HfO2 on Si(001), Si dangling bond (backed by two Si and one O) with B in place of the Si (charge 0; 1.1 Å into the Si from the interface; nearest its centre are B at 0.0 Å, O at 1.3 Å and Si at 2.0 Å) in a stack by PBEsol on HSE06 geometries (remark: atoms' shifts narrowly missed their lab check; one small model of the interface) -> initial-state O 1s binding energy shift due to the defect, for a single atom 3.8 Å from the defect centre 0.00 eV, average initial-state Si 2p BE shift due to the defect for the 2 atoms in the lower-valued of 2 groups 3.9 Å from its center 0.01 eV, defect-induced initial-state Si 2p binding-energy shift averaged over 2 atoms 3.9 Å from the defect center (higher-valued of 2 site types at that distance) 0.08 eV, initial-state O 1s binding energy shift due to the defect, for a single atom 3.9 Å from the defect centre 0.11 eV, initial-state Si 2p binding energy shift due to the defect, for a single atom 4.3 Å from the defect centre -0.04 eV
a-ZrO2-coated a-SiO2, O vacancy (charge 0; 3.1 Å into the amorphous SiO2 from the interface; nearest its centre are Si at 1.4 Å, Si at 1.4 Å and O at 2.2 Å) in a stack by PBEsol on HSE06 geometries (remark: atoms' shifts narrowly missed their lab check; one small model of the interface) -> initial-state O 1s binding energy shift due to the defect, for a single atom 2.7 Å from the defect centre -0.05 eV, initial-state O 1s binding energy shift due to the defect, for a single atom 3.1 Å from the defect centre 0.05 eV, initial-state Si 2p binding energy shift due to the defect, for a single atom 3.2 Å from the defect centre 0.08 eV, initial-state Si 2p binding energy shift due to the defect, for a single atom 3.3 Å from the defect centre 0.00 eV, initial-state O 1s core-electron binding energy shift (ΔCEBE) induced by the defect on one atom lying 3.3 Å from its centre, the lower in value of 2 classes at that radius 0.08 eV, initial-state O 1s core-electron binding energy shift (ΔCEBE) induced by the defect on one atom lying 3.3 Å from its centre, the higher in value of 2 classes at that radius 0.15 eV
(0001) GaN capped with Al2SiO5, N dangling bond (backed by three Ga) with O in place of the N (charge 0; 1.2 Å into the GaN from the interface at the N face (000-1) of GaN; nearest its centre are O at 0.0 Å, Ga at 1.9 Å and Ga at 1.9 Å) in a stack by PBEsol on HSE06 geometries (remark: atoms' shifts narrowly missed their lab check; one small model of the interface) -> initial-state O 1s binding energy shift due to the defect, for a single atom 3.5 Å from the defect centre -0.09 eV, initial-state Al 2p binding energy shift due to the defect, for a single atom 3.6 Å from the defect centre -0.04 eV
orthorhombic Hf0.5Zr0.5O2 film between (001)-oriented tungsten electrodes, with 6.0 extra oxygen atoms per square nanometer, C on O's site (in the electrode's outer plane that the polarization points towards; nearest its centre are C at 0.0 Å, W at 1.9 Å and W at 1.9 Å) in a stack by PBEsol on r2SCAN geometries (remark: atoms' shifts narrowly missed their lab check; one small model of the interface; the stack has a lower, rebuilt form; atoms move off their sites) -> initial-state O 1s binding energy shift due to the defect, for a single atom 3.4 Å from the defect centre 0.61 eV, initial-state Zr 3d binding energy shift due to the defect, for a single atom 3.4 Å from the defect centre 0.41 eV, initial-state W 4f core-electron binding energy shift (ΔCEBE) induced by the defect on one atom lying 3.5 Å from its centre, the lower in value of 2 classes at that radius -0.04 eV, defect-induced initial-state W 4f binding-energy shift averaged over 2 atoms 3.5 Å from the defect center (higher-valued of 2 site types at that distance) 0.07 eV, initial-state W 4f core-electron binding energy shift (ΔCEBE) induced by the defect on one atom lying 3.6 Å from its centre, the lower in value of 2 classes at that radius 0.03 eV, initial-state W 4f core-electron binding energy shift (ΔCEBE) induced by the defect on one atom lying 3.6 Å from its centre, the higher in value of 2 classes at that radius 0.13 eV
amorphous HfO2 on monolayer WSe2, O vacancy (charge +2; 6.4 Å into the amorphous HfO2 from the interface; nearest its centre are O at 0.2 Å, Hf at 2.0 Å and Hf at 2.2 Å) in a stack by PBEsol on HSE06+D3(BJ) geometries (remark: atoms' shifts narrowly missed their lab check; one small model of the interface; includes a wider rearrangement of the stack; an unsure alignment; atoms move off their sites; the defect has rebonded away from its first site) -> initial-state O 1s binding energy shift due to the defect, for a single atom 3.2 Å from the defect centre 0.46 eV, defect-induced initial-state O 1s binding-energy shift averaged over 2 atoms 3.3 Å from the defect center 0.23 eV, defect-induced initial-state O 1s binding-energy shift averaged over 2 atoms 3.4 Å from the defect center 0.33 eV
SiO2/4H-SiC (polar faces, model 4), regular C-C bond with added 2 F (charge +1; spin moment 1 μB; 0.1 Å into the 4H-SiC from the interface at the Si face (0001) of 4H-SiC; nearest its centre are F at 1.3 Å, C at 1.4 Å and C at 1.7 Å) in a stack by PBEsol on HSE06 geometries (remark: atoms' shifts narrowly missed their lab check; one small model of the interface; the passivant doesn't stay bonded at the defect; a bond of the stack has broken; the named bond stays whole, and another breaks) -> initial-state O 1s core-electron binding energy shift (ΔCEBE) induced by the defect on one atom lying 3.7 Å from its centre, the lower in value of 2 classes at that radius 0.17 eV, initial-state O 1s core-electron binding energy shift (ΔCEBE) induced by the defect on one atom lying 3.7 Å from its centre, the higher in value of 2 classes at that radius 0.36 eV, initial-state Si 2p binding energy shift due to the defect, for a single atom 3.7 Å from the defect centre 0.75 eV, initial-state C 1s binding energy shift due to the defect, for a single atom 3.9 Å from the defect centre 0.45 eV, initial-state C 1s binding energy shift due to the defect, for a single atom 4.0 Å from the defect centre 0.45 eV, initial-state Si 2p binding energy shift due to the defect, for a single atom 4.0 Å from the defect centre 0.74 eV
a-SiO2-coated a-InGaZnO4, interstitial O (charge -2; 4.4 Å into the amorphous InGaZnO4 from the interface; nearest its centre are O at 0.0 Å, Ga at 1.9 Å and Ga at 1.9 Å) in a stack by PBEsol on HSE06 geometries (remark: atoms' shifts narrowly missed their lab check; one small model of the interface; atoms move off their sites) -> defect-induced O 1s BE shift without final-state effects (one atom 2.6 Å from the defect center, maximum signed value of the 3 site types there) -0.55 eV, defect-induced initial-state O 1s binding-energy shift averaged over 3 atoms 2.7 Å from the defect center -0.47 eV, initial-state In 3d binding energy shift due to the defect, for a single atom 3.1 Å from the defect centre -0.71 eV, initial-state O 1s binding energy shift due to the defect, for a single atom 3.2 Å from the defect centre -0.49 eV, defect-induced O 1s core-level binding energy shift (initial-state approximation, single atom at 3.4 Å from the defect centre, 3rd highest in value of 3 groups there) -0.84 eV, initial-state O 1s core-level shift (CLS) in binding energy due to the defect for a single atom at 3.4 Å from its centre (2nd highest in value of 3 inequivalent sites there) -0.31 eV
a-HfO2-coated a-InGa3Zn2O8, O vacancy (charge +2; 1.1 Å into the amorphous HfO2 from the interface; nearest its centre are O at 1.6 Å, Hf at 2.0 Å and O at 2.0 Å) in a stack by PBEsol on HSE06 geometries (remark: atoms' shifts narrowly missed their lab check; one small model of the interface; includes a wider rearrangement of the stack) -> initial-state O 1s core-electron binding energy shift (ΔCEBE) induced by the defect on one atom lying 3.5 Å from its centre, the lower in value of 2 classes at that radius -0.12 eV, initial-state O 1s core-electron binding energy shift (ΔCEBE) induced by the defect on one atom lying 3.5 Å from its centre, the higher in value of 2 classes at that radius 0.10 eV, initial-state O 1s binding energy shift due to the defect, for a single atom 3.6 Å from the defect centre 0.60 eV, initial-state Zn 2p binding energy shift due to the defect, for a single atom 3.7 Å from the defect centre 0.55 eV, initial-state O 1s binding energy shift due to the defect, for a single atom 3.7 Å from the defect centre 0.18 eV
amorphous Hf0.5Zr0.5O2 on amorphous SiO2, interstitial H (charge +2; spin moment 1 μB; 5.0 Å into the amorphous Hf0.5Zr0.5O2 from the interface; nearest its centre are H at 0.0 Å, O at 1.0 Å and O at 2.1 Å) in a stack by PBEsol on HSE06 geometries (remark: atoms' shifts narrowly missed their lab check; one small model of the interface) -> initial-state O 1s binding energy shift due to the defect, for a single atom 3.3 Å from the defect centre 0.24 eV, initial-state Hf 4f binding energy shift due to the defect, for a single atom 3.3 Å from the defect centre 0.32 eV, initial-state O 1s binding energy shift due to the defect, for a single atom 3.4 Å from the defect centre 0.31 eV, initial-state Hf 4f binding energy shift due to the defect, for a single atom 3.5 Å from the defect centre 0.19 eV